Computed values

- CdZn<sub>2</sub>Te<sub>3</sub> (space group I-4m2), sheared by +3% between the [001] and [110] axes: DFT (PBEsol) mean distance to the nearest neighbour 2.658 Å, shortest distance from Zn to its first shell of neighbours 2.631 Å, longest distance from Zn to its first shell of neighbours 2.652 Å
- Al<sub>2</sub>AsSb (space group P-4m2), in the unit cell of Ga<sub>2</sub>AsSb: DFT (PBE) mean distance to the nearest neighbour 2.566 Å, mean distance from the Al site to its 4 nearest neighbours 2.597 Å
- NaLiBa2As2 (space group P-62m), +3% biaxial strain in the (10-10) plane, other dimensions held: DFT (PBE) mean distance to the nearest neighbour 3.132 Å, shortest distance from Na to its first shell of neighbours 3.105 Å, longest distance from Na to its first shell of neighbours 3.896 Å
- MnFe<sub>2</sub>Ni<sub>5</sub> (space group C222), +3% biaxial strain in (001), no Poisson relaxation: DFT (PBEsol) mean distance to the nearest neighbour 2.458 Å, shortest distance from Mn to its first shell of neighbours 2.478 Å, longest distance from Mn to its first shell of neighbours 2.603 Å
- 2H β-GaSe, +1.6% biaxial strain in (0001), no Poisson relaxation: PBE+D3(BJ) mean distance to the nearest neighbour 2.471 Å, shortest distance from Ga to its first shell of neighbours 2.449 Å, longest distance from Ga to its first shell of neighbours 2.493 Å
- W<sub>2</sub>MoGeSi<sub>5</sub> (space group Fmm2), +2.4% biaxial strain in (001), no Poisson relaxation: DFT (LDA) mean distance to the nearest neighbour 2.586 Å, shortest distance from Ge to its first shell of neighbours 2.589 Å, longest distance from Ge to its first shell of neighbours 2.699 Å
- NaSnP (space group P4/nmm), in the unit cell of NaZnP: DFT (PBEsol) mean distance to the nearest neighbour 2.605 Å, mean distance from the Sn site to its 4 nearest neighbours 2.833 Å
- CaSi<sub>6</sub> (space group Cmcm), in the unit cell of BaSi<sub>6</sub>: DFT (LDA) mean distance to the nearest neighbour 2.500 Å, mean distance from the Ca site to its 18 nearest neighbours 3.399 Å
- HfPtSi2 (space group Pmmm), on the lattice of TiPtSi2: DFT (PBEsol) mean distance to the nearest neighbour 2.599 Å, mean distance from the Hf site to its 12 nearest neighbours 2.717 Å
- LaMnMg<sub>2</sub> (space group P4/mmm), in the unit cell of LaMnAl<sub>2</sub>: DFT (PBEsol) mean distance to the nearest neighbour 2.723 Å, mean distance from the Mg site to its 5 nearest neighbours 2.683 Å
- RbCl (space group Fm-3m), in the unit cell of CsCl: DFT (r2SCAN) mean distance to the nearest neighbour 3.501 Å, mean distance from the Rb site to its 6 nearest neighbours 3.501 Å
- TaRuP<sub>2</sub> (space group Pmm2), in the unit cell of TaNbP<sub>2</sub>: DFT (PBEsol) mean distance to the nearest neighbour 2.500 Å, mean distance from the Ru site to its 6 nearest neighbours 2.481 Å
- Na<sub>3</sub>As (space group P6<sub>3</sub>/mmc), in the unit cell of Na<sub>3</sub>Sb: DFT (PBEsol) mean distance to the nearest neighbour 3.080 Å, mean distance from the As site to its 11 nearest neighbours 3.292 Å
- Ta<sub>2</sub>WC<sub>3</sub> (space group C2/m), +1% biaxial strain in (001), no Poisson relaxation: DFT (PBEsol) mean distance to the nearest neighbour 2.208 Å, shortest distance from C to its first shell of neighbours 2.201 Å, longest distance from C to its first shell of neighbours 2.245 Å
- CaIn<sub>2</sub>Si<sub>2</sub> (space group P4mm), +2% biaxial strain in (001), no Poisson relaxation: DFT (r2SCAN) mean distance to the nearest neighbour 2.809 Å, shortest distance from Si to its first shell of neighbours 2.715 Å, longest distance from Si to its first shell of neighbours 3.278 Å
- PbSi<sub>5</sub>Ge<sub>6</sub> (space group P3m1), +3% strain along [0001], no Poisson relaxation: DFT (r2SCAN) mean distance to the nearest neighbour 2.454 Å, shortest distance from Si to its first shell of neighbours 2.428 Å, longest distance from Si to its first shell of neighbours 2.469 Å